Simulation summary

Fe6Co2PtNi3 (space group Pm), -1.2% biaxial strain in the (001) plane; EAM (force field); volume 11.4 Å³ per atom
Mg2HgSeTe2 (space group I-4m2); HSE03; calculated smallest direct gap 1.410 eV
Pb3ZrTi2O9 (space group Pm); GGA-PBE (remark: doubtful); hole mass (harmonic mean over directions) 0.501 m_e
GeSiN2O (space group Cc), +1.5% biaxial strain in the (001) plane; LDA; hole mass (harmonic mean over directions) 2.981 m_e